Simulation summary

Task: estimate the DFT-HSE06 result for tetragonal Mg₂SnSiAs₄ (I4̄).
Answer: computed lowest direct bandgap 1.832 eV and orientationally averaged effective hole mass (harmonic average) 0.290 m_0